Simulation summary

Compound  Space group  Case  Method  Remark  Result
InSbNAs  R3m  on the lattice of InGaNAs  DFT (PBEsol)  -  average DOS within approximately ±0.2 eV of the Fermi level 0.349 states/eV per atom
rhombohedral BaCaCuGe  R3m, rhombohedral  -  r2SCAN meta-GGA  -  average DOS within approximately ±0.2 eV of the Fermi level 0.745 states/eV per atom; avg. Fermi velocity vF 2.993 10⁵ m/s; direction-averaged Drude plasma frequency 2.684 eV; intraband plasma energy for polarisation parallel to the basal plane 3.069 eV; ωp ∥ c 1.665 eV; ρ × λ (directional average) 25.70 10⁻¹⁶ Ω m²
tetragonal LuPd₂Ge₂  I4/mmm, tetragonal  -  OFR2  -  average DOS within approximately ±0.2 eV of the Fermi level 0.505 states/eV per atom
tetragonal HfV₂N  P4/nmm, tetragonal  -  rSCAN  -  average DOS within approximately ±0.2 eV of the Fermi level 0.844 states/eV per atom
monoclinic Rb₂KPdCl₅F  Cm, monoclinic  -  vdW-DF2  doubtful: the average over energy may be far from the value at the Fermi level itself, and can even change the other way  average DOS within approximately ±0.2 eV of the Fermi level 0.528 states/eV per atom
tetragonal CoCuAl₂  P4/mmm, tetragonal  cell parameters taken from TiCuAl₂  r2SCAN meta-GGA  -  average DOS within approximately ±0.2 eV of the Fermi level 0.353 states/eV per atom; avg. Fermi velocity vF 6.140 10⁵ m/s; electron spin polarization in an energy window around EF -37.23 %; largest local magnetic moment (spin contribution) 1.365 μ_B; direction-averaged Drude plasma frequency 5.898 eV; intraband plasma energy for polarisation parallel to the basal plane 5.502 eV
ThSi2-type BaGe₂  I4₁/amd, tetragonal  -  DFT-LDA  -  average DOS within approximately ±0.2 eV of the Fermi level 0.377 states/eV per atom
cubic Li₂IrGa  F4̄3m, cubic  -  AM05  -  average DOS within approximately ±0.2 eV of the Fermi level 0.287 states/eV per atom; avg. Fermi velocity vF 8.361 10⁵ m/s; direction-averaged Drude plasma frequency 6.574 eV; ρ × λ (directional average) 10.10 10⁻¹⁶ Ω m²
orthorhombic ScRhCuAu  Pmmm, orthorhombic  -  r2SCAN meta-GGA  -  average DOS within approximately ±0.2 eV of the Fermi level 0.134 states/eV per atom; direction-averaged Drude plasma frequency 3.240 eV; ρ × λ (directional average) 34.56 10⁻¹⁶ Ω m²
cubic TaNiSi  F4̄3m, cubic  pressurized to 20 GPa  HSE12s  -  average DOS within approximately ±0.2 eV of the Fermi level 0.479 states/eV per atom; avg. Fermi velocity vF 5.408 10⁵ m/s
tetragonal Au₅SiP  P4/mmm, tetragonal  -  DFT (PBEsol)  -  average DOS within approximately ±0.2 eV of the Fermi level 0.288 states/eV per atom
rhombohedral In₂Ga₃P₂Sb₃  R3m, rhombohedral  cell parameters taken from In₂Ga₃P₂As₃  DFT (PBEsol)  -  average DOS within approximately ±0.2 eV of the Fermi level 0.095 states/eV per atom
tetragonal WCu₂In  P4/mmm, tetragonal  -  HSE12s+SOC  -  average DOS within approximately ±0.2 eV of the Fermi level 0.268 states/eV per atom; avg. Fermi velocity vF 7.011 10⁵ m/s
tetragonal TaNi₆Sn  P4/mmm, tetragonal  biaxial ε∥ = +1%, (110) plane  DFT-LDA  -  average DOS within approximately ±0.2 eV of the Fermi level 0.586 states/eV per atom
tetragonal Ag₂Au  I4/mmm, tetragonal  biaxial ε∥ = +3%, (001) plane  HSEsol+SOC  -  average DOS within approximately ±0.2 eV of the Fermi level 0.224 states/eV per atom; avg. Fermi velocity vF 12.74 10⁵ m/s; ⟨σ∥⟩ (tension positive) 3.027 GPa
orthorhombic RuCoAl  Cmcm, orthorhombic  biaxial ε∥ = -0.8%, (001) plane  HSE06 hybrid DFT  -  average DOS within approximately ±0.2 eV of the Fermi level 0.299 states/eV per atom; electron spin polarization in an energy window around EF -15.57 %; largest local magnetic moment (spin contribution) 2.285 μ_B; strain energy Es 2.093 meV atom⁻¹; ⟨σ∥⟩ (tension positive) -3.168 GPa
tetragonal HfZrZnAg  P4mm, tetragonal  cell parameters taken from HfZrAuAg  r2SCAN+SOC  -  average DOS within approximately ±0.2 eV of the Fermi level 0.339 states/eV per atom; avg. Fermi velocity vF 5.284 10⁵ m/s
Ti3NbZn2  P4/mmm  -  HSE06 hybrid DFT  -  average DOS within approximately ±0.2 eV of the Fermi level 0.856 states/eV per atom
rhombohedral Li₂Hg₂PSb  R3m, rhombohedral  -  DFT (PBEsol)  -  average DOS within approximately ±0.2 eV of the Fermi level 0.096 states/eV per atom
trigonal Ta₂Ti₂CN  P3̄m1, trigonal  -  r2SCAN meta-GGA  -  average DOS within approximately ±0.2 eV of the Fermi level 0.599 states/eV per atom; direction-averaged Drude plasma frequency 3.514 eV; intraband plasma energy for polarisation parallel to the basal plane 3.480 eV; ωp ∥ c 3.581 eV; ρ × λ (directional average) 14.84 10⁻¹⁶ Ω m²; in-plane ρ0 × λ (⊥ c) 15.08 10⁻¹⁶ Ω m²
tetragonal SrRh₂SiAs  I4mm, tetragonal  -  HSE06 hybrid DFT  -  average DOS within approximately ±0.2 eV of the Fermi level 0.355 states/eV per atom
hexagonal NbRuCu  P6₃/mmc, hexagonal  -  DFT-LDA  -  average DOS within approximately ±0.2 eV of the Fermi level 0.677 states/eV per atom
tetragonal Pd₅AgS  P4/mmm, tetragonal  cell parameters taken from Pd₅AgSe  r2SCAN+rVV10  doubtful  average DOS within approximately ±0.2 eV of the Fermi level 0.537 states/eV per atom
rhombohedral Ti₂AlC  R3̄m, rhombohedral  -  r2SCAN meta-GGA  -  average DOS within approximately ±0.2 eV of the Fermi level 0.326 states/eV per atom; avg. Fermi velocity vF 4.535 10⁵ m/s; direction-averaged Drude plasma frequency 3.751 eV; intraband plasma energy for polarisation parallel to the basal plane 4.373 eV; ωp ∥ c 1.991 eV; ρ × λ (directional average) 17.42 10⁻¹⁶ Ω m²